Q: What does DFT (LDA) give for Bi_Ge in trigonal GeSi4C [P3m1, no. 156] (1 in 4)?
A: The density of states within about 0.4 eV of the Fermi energy is 0.179 states/eV per atom.

Q: What does DFT (LDA) give for Cd_In (next to 1 P and 3 Sb) in rhombohedral ordered InP0.5Sb0.5 [R3m, no. 160] (12.5% Cd)?
A: The density of states within about 0.4 eV of the Fermi energy is 0.182 states/eV per atom.

Q: What does DFT-PBE give for P_Si in cubic Si4Ge3C [P-43m, no. 215] (1 in 16)?
A: The density of states within about 0.4 eV of the Fermi energy is 0.151 states/eV per atom.

Q: What does DFT-PBEsol give for neutral Va_Th in orthorhombic ThTiB4 [Cmmm, no. 65] (24-atom cell)?
A: The density of states within about 0.4 eV of the Fermi energy is 0.359 states/eV per atom.